DFT results

When the reaction Ru(Me-amd)2(CO)2* → Ru(Me-amd)2(CO)* + CO* on Ru(10-15) precovered with 5.9 Si per nm² (1.69 nm² cell, Me-amd: N,N'-dimethylacetamidinate) is calculated with harmonic transition-state theory on RPBE//rev-vdW-DF2 (remark: no saddle, as the path falls straight to the products; may be too fast, as any rise to the separated fragments isn't counted), the reactive sticking coefficient at 300 °C (log10) is -13.4. We ran harmonic transition-state theory on optB88-vdW//rev-vdW-DF2 on MoO2I2(a) → MoO2I(a) + I(a) on the Mo(321) surface with a preadsorbed boron density of 16.2 atoms/nm² (1.11 nm² surface supercell) (remark: the same calculation in rev-vdW-DF2 missed its lab check on clean surfaces' barriers; the search may have missed a lower arrangement of the layer; no saddle was found on the path; may be too fast, as any rise to the separated fragments isn't counted) and found that its reactive sticking coefficient at 300 °C (log10) is 0.0. We ran harmonic transition-state theory on RPBE//rev-vdW-DF2 on the reaction Ti(N(CH3)2)3(Cp)* → Ti(N(CH3)2)2(Cp)* + N(CH3)2* on Si-terminated C54-TiSi2(111) precovered with 7.7 CH3 per nm² (1.82 nm² cell) (remark: the barrier may be too high, as the path starts above the reactants' lowest state; the surface itself rearranges; the layer rearranges into a higher form than its reference, and a lower one may exist; may be too fast, as any rise to the separated fragments isn't counted) and found that its log10 of the reactive uptake coefficient at 300 °C, excluding site blocking by the layer is -42.7. We ran harmonic transition-state theory on RPBE//rev-vdW-DF2 on the reaction MoO2Br2* → MoO2Br* + Br* on Si-terminated tetragonal MoSi2(112) precovered with 6.5 CH3 per nm² (1.24 nm² cell) (remark: the layer has a lower arrangement that the search missed; the saddle has no imaginary mode on a rigid slab; the surface itself rearranges; the layer rearranges into a higher form than its reference, and a lower one may exist; may include a further rebuilding of the surface; may be too fast, as any rise to the separated fragments isn't counted) and found that its log10 of the reactive uptake coefficient at 300 °C, excluding site blocking by the layer is -21.5. We ran harmonic transition-state theory on rev-vdW-DF2 on the elementary step HCOOH* → COOH* + H* on CO-covered Rh(211) with 9.4 preadsorbed CO per nm² (1.07 nm² surface supercell) (remark: this method missed its lab check on clean surfaces' barriers; the barrier may be too high, as the path starts above the reactants' lowest state; any barrier to entering the layer is left out) and found that its log10 of the reactive uptake coefficient at 300 °C, excluding site blocking by the layer is -5.7. When the reaction Ru(C6H6)(chd)* → Ru(C6H6)* + chd* on Al-terminated RuAl(100) precovered with 1.2 chd per nm² (1.61 nm² cell, chd: 1,3-cyclohexadiene) is calculated with harmonic transition-state theory on RPBE//rev-vdW-DF2 (remark: no saddle, and the path may rise further; may be too fast, as any rise to the separated fragments isn't counted), the log10 of the reactive uptake coefficient at 300 °C, excluding site blocking by the layer is -42.2. We ran harmonic transition-state theory on RPBE//rev-vdW-DF2 on the reaction Ir(Me-amd)(CO)2* → Ir(CO)2* + Me-amd* on Ir(111) precovered with 1.9 Me-amd per nm² (1.61 nm² cell, Me-amd: N,N'-dimethylacetamidinate) (remark: DFT didn't follow the whole path; may be too fast, as any rise to the separated fragments isn't counted) and found that its log10 of the reactive uptake coefficient at 300 °C, excluding site blocking by the layer is -13.0. We ran harmonic transition-state theory on r2SCAN+rVV10//rev-vdW-DF2 on AlI3(ads) → AlI2(ads) + I(ads) on Me-amd-precovered (2.5 nm⁻²) Al/Sc-terminated Al3Sc(111) (2.03 nm² cell, Me-amd: N,N'-dimethylacetamidinate) (remark: the same calculation in rev-vdW-DF2 missed its lab check on clean surfaces' barriers; may be too fast, as any rise to the separated fragments isn't counted) and found that its log10 of the reactive uptake coefficient at 300 °C, excluding site blocking by the layer is 0.0. We ran harmonic transition-state theory on optB88-vdW//rev-vdW-DF2 on the reaction Ni(iPr-dad)2* → Ni(iPr-dad)* + iPr-dad* on Ni/Si-terminated NiSi(111) precovered with 0.6 iPr-dad per nm² (1.54 nm² cell, iPr-dad: 1,4-diisopropyl-1,4-diazabutadiene) (remark: the same calculation in rev-vdW-DF2 missed its lab check on clean surfaces' barriers; the layer rearranges into a higher form than its reference, and a lower one may exist; any barrier to entering the layer is left out; DFT didn't follow the whole path; may be too fast, as any rise to the separated fragments isn't counted) and found that its log10 of the reactive uptake coefficient at 300 °C, excluding site blocking by the layer is -0.3. We ran harmonic transition-state theory on RPBE//rev-vdW-DF2 on the reaction SiH3CH3* → CH3* + SiH3* on Si-terminated Mo3Si(110) precovered with 7.4 CH3 per nm² (1.35 nm² cell) (remark: the layer has a lower arrangement that the search missed; the layer rearranges into a higher form than its reference, and a lower one may exist) and found that its log10 of the reactive uptake coefficient at 300 °C, excluding site blocking by the layer is -23.9.